Computed values

cubic ZnFe2O4(110)/orthorhombic SrN6(011) junction / r2SCAN+rVV10 / ideal work of separation: 1.02 J m⁻² / shortest film–substrate distance: 2.08 angstrom / interfacial dipole shift: 0.833 eV
hexagonal Li3As(10-11)/chalcopyrite CaGeN2(100) junction, lattice match 2 / r2SCAN+rVV10 / ideal work of separation: 1.59 J m⁻² / shortest film–substrate distance: 1.88 angstrom / interfacial dipole shift: -0.815 eV